compound  symmetry  case  theory  remark  principal ¹⁷O hyperfine value (smallest in size) [MHz]  principal ¹⁷O hyperfine value (middle in size) [MHz]  principal ¹⁷O hyperfine value (largest in size) [MHz]  core-polarization part of the isotropic ¹⁷O hyperfine coupling [MHz]
alpha-Al2O3  R-3c  P on Al's site, charge -3, spin 1/2, about C1 symmetry, nucleus: O with 3 Al at 1.82 to 1.87 Å and 1 P at 1.87 Å, 1.87 Å from the atom with the most spin  HSE  this charge is never the stable one  -36.1  -36.7  -70.0  7.74
monoclinic HfO₂  P2₁/c  N interstitial defect (Nᵢ), charge +2, spin 1/2, about C1 symmetry, nucleus: O with 1 N at 1.35 Å and 3 Hf at 2.21 to 2.43 Å, 1.35 Å from the atom with the most spin  HSE  -  8.03  10.4  -69.9  19.6